DFT results

Compound  Symmetry  Functional  Remark  Energy of mixing from Sr2Ag2ZrS5 and Sr2Ag2ZrSe5 in the C2/m structure [meV/atom]
Sr2Ag2ZrSe4S  Cm, #8  OFR2  doubtful: it includes the strain energy of another functional's geometry  3.180
Sr2Ag2ZrSe3S2  C2/m, #12  PBEsol  -  6.577